According to r²SCAN, Zn4B6O12Te in I-43m has an enthalpy of formation of -2.20 eV/atom.
At the r²SCAN+U level, Ti2VO5 in C2/c shows an average volume per atom of 10.7 Å^3/atom.
At the DD-RSH-CAM with spin-orbit coupling level, Cu2ZnSiTe4 in I-4 shows a calculated band gap of 1.20 eV. In the lab, Cu2ZnSiTe4 (stannite, I-42m) shows a band gap of 1.47 eV (300 K, direct).
At the HSE level, ilmenite NaBiO3 shows a calculated band gap of 2.65 eV. As measured, it has a band gap of 2.6 eV.
At the r²SCAN+rVV10 level, the (102) surface of LiMg3IrPtGa2 in P-4m2 (remark: perhaps lowered by a distortion) shows a surface formation energy of 1.14 J/m².
According to HSE, Mg7Mn8Sc4O21 in C2/m has a largest atom-resolved magnetic moment of 4.14 μB, a magnetization of 0.00 T and a min(E_non-FM) − E_FM of -51 meV per magnetic atom.
At the r²SCAN+rVV10 level, the (001) surface of BaAlON in Cmce shows a semilocal IP of 3.56 eV and a depth of the conduction band minimum below the vacuum level in semilocal DFT of 1.14 eV.
At the the study of a molecule's splitting in DFT (RPBE, on a path from the gas that only a learned potential relaxed) level, the (001) surface of AgPd7O12 in P2/m (remark: on the first side of (001)) shows a RPBE energy barrier for dissociative chemisorption of H2O(g) of 0.00 eV.